Computed values

When CuBiO2 in P21/m is calculated with GGA-PBEsol, the volume is 15.9 Å^3/atom.